crystal	space group	method	remark	result	experimental value
Cu4Ge3SiO12	Pmm2	hybrid DFT (HSE06)	-	high-frequency relative permittivity 3.37; RI 1.84; birefringence magnitude 0.141; sub-gap reflectivity R 0.087; electronic dipole polarizability 24.4 Å³ per formula unit	-
KBaAsO4	Pnma	hybrid DFT (HSE06)	-	high-frequency relative permittivity 2.80; RI 1.67; birefringence magnitude 0.009; sub-gap reflectivity R 0.064; electronic dipole polarizability 10.6 Å³ per formula unit	-
Sr₄N₂S	Cmcm	hybrid DFT (HSE06)	-	high-frequency relative permittivity 5.40; RI 2.32; birefringence magnitude 0.078; sub-gap reflectivity R 0.159; electronic dipole polarizability 23.1 Å³ per formula unit	-
CaAg₂RuF₈	P2/m	r2SCAN and HSE06	has imaginary modes	high-frequency relative permittivity 2.81; RI 1.68; birefringence magnitude 0.173; sub-gap reflectivity R 0.064; electronic dipole polarizability 15.6 Å³ per formula unit; highest LO frequency of the IR-active modes 660 cm⁻¹	-
rhombohedral PrAlO₃	-	hybrid DFT (HSE06)	-	high-frequency relative permittivity 4.12; RI 2.03; birefringence magnitude 0.019; sub-gap reflectivity R 0.116; electronic dipole polarizability 6.54 Å³ per formula unit	-
TiFeCoAl	F4̄3m	hybrid DFT (HSE06)	-	high-frequency relative permittivity 22.8; RI 4.77; birefringence magnitude 0.000; sub-gap reflectivity R 0.427; electronic dipole polarizability 10.0 Å³ per formula unit	-
Pb2(PO4)I	P21/c	hybrid DFT (HSE06)	-	high-frequency relative permittivity 4.23; RI 2.06; birefringence magnitude 0.133; sub-gap reflectivity R 0.120; electronic dipole polarizability 20.1 Å³ per formula unit	-
Ba₂SiSe₅	Cm	r2SCAN and r2SCAN+rVV10	-	high-frequency relative permittivity 5.62; ε0 − ε∞ 7.36; RI 2.37; birefringence magnitude 0.107; sub-gap reflectivity R 0.165; electronic dipole polarizability 35.1 Å³ per formula unit	-
KEuPS4	Pnma	r2SCAN+rVV10 and HSE06	has imaginary modes	high-frequency relative permittivity 4.00; RI 2.00; birefringence magnitude 0.152; sub-gap reflectivity R 0.111; electronic dipole polarizability 21.0 Å³ per formula unit; highest LO frequency of the IR-active modes 599 cm⁻¹	-
Sr₇Mn₄O₁₃	P2₁/c	r2SCAN+U and HSE06	-	high-frequency relative permittivity 4.01; ε0 − ε∞ 10.7; RI 2.00; birefringence magnitude 0.115; sub-gap reflectivity R 0.111; electronic dipole polarizability 40.4 Å³ per formula unit	-
MgTiMoO₆	P4₂nm	DFT (r2SCAN)	has imaginary modes	high-frequency relative permittivity 6.59; RI 2.57; birefringence magnitude 0.074; sub-gap reflectivity R 0.193; electronic dipole polarizability 15.0 Å³ per formula unit; highest LO frequency of the IR-active modes 857 cm⁻¹	-
SrAu2GeS4	I222	hybrid DFT (HSE06)	-	high-frequency relative permittivity 5.88; RI 2.42; birefringence magnitude 0.270; sub-gap reflectivity R 0.173; electronic dipole polarizability 27.9 Å³ per formula unit	-
BiMnS₂Br	C2/m	hybrid DFT (HSE06)	-	high-frequency relative permittivity 7.26; RI 2.69; birefringence magnitude 0.395; sub-gap reflectivity R 0.210; electronic dipole polarizability 19.2 Å³ per formula unit	-
Mg₂Si₅N₈	Cc	hybrid DFT (HSE06)	-	high-frequency relative permittivity 3.82; RI 1.95; birefringence magnitude 0.037; sub-gap reflectivity R 0.104; electronic dipole polarizability 19.5 Å³ per formula unit	-
BaSr2AlO4F	I4/mcm	DFT (r2SCAN)	-	high-frequency relative permittivity 3.30; ε0 − ε∞ 10.0; RI 1.82; birefringence magnitude 0.022; sub-gap reflectivity R 0.084; electronic dipole polarizability 13.8 Å³ per formula unit	-
CaCuRhF₆	P4₂nm	hybrid DFT (HSE06)	-	high-frequency relative permittivity 3.89; RI 1.97; birefringence magnitude 0.101; sub-gap reflectivity R 0.107; electronic dipole polarizability 14.1 Å³ per formula unit	-
SrIn₂O₄	Fd3̄m	DFT (r2SCAN)	-	high-frequency relative permittivity 3.79; ε0 − ε∞ 5.72; RI 1.95; birefringence magnitude 0.000; sub-gap reflectivity R 0.103; electronic dipole polarizability 12.2 Å³ per formula unit	-
YbOBr	P4/nmm	hybrid DFT (HSE06)	-	high-frequency relative permittivity 3.94; RI 1.98; birefringence magnitude 0.152; sub-gap reflectivity R 0.109; electronic dipole polarizability 6.89 Å³ per formula unit	-
tetragonal PbSnF₄	-	r2SCAN and r2SCAN+rVV10	has imaginary modes	high-frequency relative permittivity 3.69; RI 1.92; birefringence magnitude 0.087; sub-gap reflectivity R 0.099; electronic dipole polarizability 10.6 Å³ per formula unit; highest LO frequency of the IR-active modes 446 cm⁻¹	-
Ba₃Y₂O₆	I4/mmm	DFT (r2SCAN)	-	high-frequency relative permittivity 3.86; ε0 − ε∞ 42.8; RI 1.96; birefringence magnitude 0.067; sub-gap reflectivity R 0.106; electronic dipole polarizability 23.9 Å³ per formula unit	-
SrBiO(AsO4)	P-1	DFT (r2SCAN)	-	high-frequency relative permittivity 3.63; ε0 − ε∞ 8.13; RI 1.90; birefringence magnitude 0.134; sub-gap reflectivity R 0.097; electronic dipole polarizability 14.1 Å³ per formula unit	-
ferroelectric CsH₂PO₄	-	DFT (r2SCAN)	-	high-frequency relative permittivity 2.31; ε0 − ε∞ 3.46; RI 1.52; birefringence magnitude 0.025; sub-gap reflectivity R 0.043; electronic dipole polarizability 8.53 Å³ per formula unit	CsH2PO4 (P21/m): refractive index 1.508 (at 589 nm, least principal value, optical microscopy)
Mo₃Se₂S₄	P3m1	r2SCAN and r2SCAN+rVV10	-	high-frequency relative permittivity 11.6; ε0 − ε∞ 0.16; RI 3.41; birefringence magnitude 1.535; sub-gap reflectivity R 0.299; electronic dipole polarizability 32.6 Å³ per formula unit	-
Zn₂TeS	Cm	DFT (r2SCAN)	-	high-frequency relative permittivity 6.77; ε0 − ε∞ 3.25; RI 2.60; birefringence magnitude 0.019; sub-gap reflectivity R 0.198; electronic dipole polarizability 14.9 Å³ per formula unit	-
BaZnTeO₅	C2/c	hybrid DFT (HSE06)	-	high-frequency relative permittivity 3.54; RI 1.88; birefringence magnitude 0.069; sub-gap reflectivity R 0.094; electronic dipole polarizability 12.6 Å³ per formula unit	-
2H-CrS₂	-	r2SCAN+rVV10 and PBEsol+U	-	high-frequency relative permittivity 24.5; ε0 − ε∞ 0.54; RI 4.95; birefringence magnitude 2.792; sub-gap reflectivity R 0.441; electronic dipole polarizability 10.8 Å³ per formula unit	-
Mg₂Mn(PO₄)₂	P2₁/c	r2SCAN+U and HSE06	-	high-frequency relative permittivity 2.46; ε0 − ε∞ 3.34; RI 1.57; birefringence magnitude 0.021; sub-gap reflectivity R 0.049; electronic dipole polarizability 12.9 Å³ per formula unit	-
NiMn₅O₁₂	C2/m	r2SCAN+U+rVV10 and HSE06	-	high-frequency relative permittivity 6.84; ε0 − ε∞ 6.95; RI 2.62; birefringence magnitude 1.203; sub-gap reflectivity R 0.200; electronic dipole polarizability 29.3 Å³ per formula unit	-
Cs₂LiVS₄	Fddd	hybrid DFT (HSE06)	-	high-frequency relative permittivity 3.57; RI 1.89; birefringence magnitude 0.095; sub-gap reflectivity R 0.095; electronic dipole polarizability 26.4 Å³ per formula unit	-
K₂VO₂(PO₄)	P2₁/c	DFT (r2SCAN)	-	high-frequency relative permittivity 2.52; ε0 − ε∞ 4.51; RI 1.59; birefringence magnitude 0.054; sub-gap reflectivity R 0.052; electronic dipole polarizability 13.0 Å³ per formula unit	-
RbSn₂(AsO₄)₃	R3̄c	hybrid DFT (HSE06)	-	high-frequency relative permittivity 2.85; RI 1.69; birefringence magnitude 0.024; sub-gap reflectivity R 0.065; electronic dipole polarizability 25.2 Å³ per formula unit	-
La₃FeO₆	Cmc2₁	hybrid DFT (HSE06)	-	high-frequency relative permittivity 3.95; RI 1.99; birefringence magnitude 0.036; sub-gap reflectivity R 0.109; electronic dipole polarizability 18.8 Å³ per formula unit	-